DFT results

HSE06 predicts that RbNiO6I (P312) (at 1.5 GPa) has an a-axis lattice constant of 4.921 Å, a c of 6.348 Å, a density ρ of 4.578 g/cm³, an average nearest-neighbor distance of 1.967 Å, a minimum first-shell coordination distance d_min of Rb of 2.826 Å and a maximum distance from Rb to its first-shell neighbors of 2.826 Å.
MACE-MPA-0 (machine-learned potential) gives monoclinic In₃PbBi (P2₁/m, No. 11) (remark: doubtful) a Hill-averaged shear modulus GH of 5.05 GPa, a Hill Young's modulus EH of 14.45 GPa, a Poisson's ratio νH in the Hill approximation of 0.429, a vL (polycrystal) of 2.184 km/s, a transverse sound velocity vt of the polycrystalline aggregate of 0.768 km/s and a Debye temperature (elastic) of 84.12 K.
PBEsol gives Nb3AlN (Cmcm) (on the lattice of Nb3GaN) a compression modulus of 221 GPa.
HSE06 predicts that triclinic ordered Ta₁.₅Nb₀.₅O₃ (P1̄, No. 2) (-2.4% axial strain in the [100] direction) has a calculated Eg (direct) of 0.984 eV.
PBEsol gives rhombohedral YSc₂In₂N₅ (R3m, No. 160) a mean atomic volume of 12.3 Å³ per atom.
BLYP gives orthorhombic Zr₃Ni₄Ge₂Si₂ (Immm, No. 71) a density of states within about 0.4 eV of the Fermi energy of 0.414 states/eV per atom.
EAM (force field) predicts that tetragonal TaTi (P4/nmm, No. 129) (-1.5% equibiaxial strain in (100)) has a ΔE vs. the undeformed cell of 3.022 meV atom⁻¹ and a mean in-plane stress (negative in compression) of -1.796 GPa.
MACE-MPA-0 (machine-learned potential) predicts that rhombohedral SrHfS₃ (R3̄, No. 148) has a lowest zone-center optical phonon frequency (negative if imaginary) of 62.09 cm-1.
rMGGAC predicts that WCr2PtC (P4/mmm) has a density of states within about 0.4 eV of the Fermi energy of 0.612 states/eV per atom and a highest spin moment of any atom of 2.296 μB.
TM predicts that tetragonal ReNi₅Al (P4/mmm, No. 123) has a density of states within about 0.4 eV of the Fermi energy of 0.896 states/eV per atom.
r²SCAN predicts that cubic CaBi₂O₄ (Fd3̄m, No. 227) has a mean atomic volume of 17.6 Å³ per atom.
HSE06+D3 predicts that C4H12Si (Pnma) (at 8 GPa) has a calculated VBM–CBM gap of 7.89 eV.